First-principles data

Compound	Symmetry	Case	Theory	Remark	Result
gas-phase ion-pair formation e⁻ + Ni(MeCp)H → NiH⁺ + MeCp⁻ + e⁻	-	-	B2GP-PLYP-D3(BJ)//ωB97X-D3(BJ)	not checked against measurements	thermodynamic threshold energy at 0 K 9.56 eV
single Hf adatom on the Mo(110) surface	-	-	GGA-PBEsol	the same calculation in r2SCAN+rVV10 missed its lab check on metal adatoms	energy change on adsorbing an isolated atom on the surface (negative if bound) -6.692 eV
antipolar orthorhombic (Pbca) ZrO2 with Al on 3.12% of the cation sites, Gd on 3.12% of the cation sites and compensating vacancies on 1.56% of the O sites	-	stress-free, one quasi-random Zr30AlGdO63 cell	GGA-PBEsol	not checked against measurements	ΔE vs. Pca2_1 -11.2 meV per formula unit
amorphous Si3N4 with 4.3 NH2 and 4.3 NH per nm² versus amorphous SiO2 with 4.1 OH per nm²	-	initial uptake of dicarbonyl(cyclopentadienyl)(ethyl)ruthenium with no inhibitor, precursor at 10 Pa	transition-state theory on HSE06-D3(BJ)//r2SCAN+rVV10 (no better than guessing on published processes)	r2SCAN+rVV10 missed its lab check on sticking probabilities; first steps on ideal surfaces, not a film's selectivity; one patch of a glass that a learned potential made; the limits are for a further step that takes 1 s or no time; the slab has a lower form; this approach missed its lab check on selectivity; uptake on SiO2 is rough	lower bound on log10 of the Si3N4:SiO2 uptake-rate ratio at 350 °C -6.4; log10 of the Si3N4/SiO2 uptake rate ratio, upper limit, at 350 °C -3.9
oxygen vacancy in amorphous indium–gallium oxide (In:Ga atomic ratio 2:1)	-	Fermi level at the conduction band edge, relative to ½O2	HSE	a learned potential made the glass; not checked against measurements; some of its traps are shallow in r2SCAN, and may ionise in a larger cell	std. dev. of formation energy over sites, q = 0 0.46 eV
gas-phase ion-pair formation e⁻ + Hf(NMe2)2(OMe) → Hf(NMe2)2⁺ + OCH3⁻ + e⁻	-	-	B2GP-PLYP-D3(BJ)//ωB97X-D3(BJ)	not checked against measurements	thermodynamic threshold energy at 0 K 9.22 eV
pristine TiN(100)	-	tricarbonyl(trimethylenemethane)ruthenium adsorbed on a full inhibitor layer of 1-hexyne (bound by BuCCH → C6H9* + ½ H2; 5.6 per nm²), less one molecule per cell,, 1.78 nm² supercell	r2SCAN+rVV10	not checked against measurements	E_ads of the molecule (negative = bound) -0.55 eV
LiIr	P-6m2	-	HSE	not checked against measurements	total Fermi surface area, summed over both spins 37.6 Å⁻²; vF (Fermi-surface average) 9.78 ×10⁵ m/s; Fermi-level DOS per atom 0.435 states/(eV atom)